PBEsol ΔSCF on r²SCAN+rVV10 geometries gives a surface Hf atom (bonded to 6 O, and to N of the adsorbate; 3.2 Å below the adsorbate-free surface's top heavy atom) beside intact adsorbed tBuNH2 on amorphous HfO2 with 6.7 OH per nm² (coverage 0.84 per nm²) (remark: its lab check passed, but had no case like this; one small patch, and a learned potential made the glass; less sure for a transition metal in a compound) a hafnium 4f7/2 core-electron binding energy shift (ΔCEBE) from the same level in the substrate of 0.18 eV.